Calculations on TiPtSi2(1 0 0) in Pmn21, no. 31 (d_slab = 6.0 Å) with PBE yield an E_vac − EF of 4.57 eV.
With PBE, we obtain for the (010) surface of VW2Ge2Si4 in Fmmm (8.0 Å film) an E_vac − EF of 4.29 eV.